| Compound | Case | Theory | Remark | BE(Ga 2p3/2) relative to E_vac of the surface prior to adsorption (single-line experimental calibration) [eV] |
|---|---|---|---|---|
| adsorbate-free β-Ga₂O₃(010) | surface Ga atom (bonded to 3 O, and to Cl of the adsorbate; 0.1 Å above the adsorbate-free surface's top heavy atom; Ga-O 1.82 to 1.91 Å, Ga-adsorbate Cl 2.22 Å) beside reacted HfCl4 (split into Cl3Hf (on Ga and O) and Cl (on Ga)), surface coverage 0.73 nm⁻² | HSE06 ΔSCF on r²SCAN+rVV10 geometries | its lab check passed, but had no case like this; the surface is metastable, as it has a lower form; its calibration, in a metal, may not carry over; other products may be lower | 1123.91 |